[PBEsol ΔSCF on r²SCAN geometries] monoclinic HfO2(010) between W(110) electrodes, W atom (bonded to 1 O at 2.27 Å and 10 W at 2.59 to 3.29 Å; in the electrode's outer plane) in a stack (remark: atoms' shifts narrowly missed their lab check; one small model of the interface): core-level W 4f7/2 binding energy (from the Fermi level, calibrated to one measured line) = 30.85 eV, core-level W 4f binding-energy shift (relative to the mean line inside the electrode) = -0.25 eV, initial-state part of the W 4f shift (relative to the mean line inside the electrode) = -0.14 eV, final-state (screening) part of the W 4f shift (relative to the mean line inside the electrode) = -0.11 eV
[r²SCAN ΔSCF on r²SCAN+rVV10 geometries] W(110) (clean surface), surface W atom (bonded to 10 W, and to N of the adsorbate; 0.1 Å above the adsorbate-free surface's top heavy atom) beside intact adsorbed NMe3, areal coverage of 0.88 per square nanometer (remark: its lab check passed, but had no case like this): core-level W 4f7/2 binding energy (from the Fermi level, calibrated to one measured line) = 31.31 eV, core-level W 4f7/2 binding-energy shift (relative to the substrate's own line) = -0.08 eV, initial-state part of the W 4f7/2 shift (relative to the substrate's own line) = 0.11 eV, final-state (screening) part of the W 4f7/2 shift (relative to the substrate's own line) = -0.19 eV
[r²SCAN ΔSCF on r²SCAN+rVV10 geometries] bare monoclinic-phase HfO₂ (1̄11) substrate, W atom (bonded to 6 F, and to O of the surface) of intact adsorbed WF6, areal coverage of 0.76 per square nanometer (remark: its lab check passed, but had no case like this; its calibration, in a metal, may not carry over; at best metastable, as a reacted form is lower; less sure, as electrons probably drifted into a level that the hole pulls down; functionals disagree widely; less sure for a transition metal in a compound): core-level W 4f7/2 binding energy (from the vacuum level of the adsorbate-free surface, calibrated to one measured line) = 42.56 eV
[PBEsol ΔSCF on r²SCAN+rVV10 geometries] Ir(111) (clean surface), W atom (in F4W; bonded to 4 F, and to Ir of the surface) of the adsorbed product of the step WF5* → WF4* + F* (earlier: WF6 dissociates at its bond to F), areal coverage of 0.98 per square nanometer (remark: its lab check passed, but had no case like this; its calibration, in a metal, may not carry over; the product may have lower forms; less sure for a transition metal in a compound): core-level W 4f7/2 binding energy (from the Fermi level, calibrated to one measured line) = 33.99 eV